chlorine interstitial (Cl_i) in amorphous InGaZnO4, at a site where it rests at charge -1 as a chloride ion, with Cl bonded to In at 2.65 Å, Zn at 2.75 Å, Zn at 2.75 Å, In at 2.95 Å, Fermi level at the conduction band minimum, against ½Cl2
functional: DFT-r2SCAN
remark: a learned potential made the glass; not checked against measurements; one site in one model
formation energy (charge -1): -1.06 eV

monoclinic HfO2 (P21/c), N in an interstitial position, net spin 0 μB at charge +1 and 1 μB at charge 0, in a metastable form at charge +1
functional: DD-r2SCAN
remark: a lower electronic state was found; one vibration describes it poorly; the host also self-traps holes; such barriers missed their lab check, and real ones can be far lower
classical capture barrier from the configuration-coordinate curves (hole capture at charge 0): 0.13 eV

amorphous SiO2 with an areal fluorine density of 4.1 atoms/nm², etch step (*O)SiF3 + ClF3(g) → *OClF2 + SiF4(g) (ClF3 breaking the last Si-O back bond; once the site has reacted with 1 HF), at the Si that starts bonded to F at 1.56, F at 1.57, F at 1.57 and O at 1.61 Å, whose 1.61 Å bond breaks, 1.45 nm² cell
functional: r2SCAN+rVV10
remark: this method missed its lab check on barriers; a lower path may exist; one patch of a glass that a learned potential made; one site of one small amorphous model; the surface is metastable, as it has a lower form
activation barrier (from the adsorbed state): 0.43 eV
transition-state energy (relative to the separated reactants): 0.13 eV
overall barrier (largest rise from any state to a later one, desorption included): 0.43 eV

clean 2×1-reconstructed Si(001) surface, band of the Ge-H stretch of GeH bonded to Ge and two Si (one mode per cell) at the reacting site after the step PH3(g) → PH2* + H* (at the two atoms of one dimer (bare Ge and bare Ge)), 2.4 nm² cell
functional: rev-vdW-DF2
remark: not checked against measurements; the product may have lower forms
infrared intensity (per cell, field normal to the surface): 18 km/mol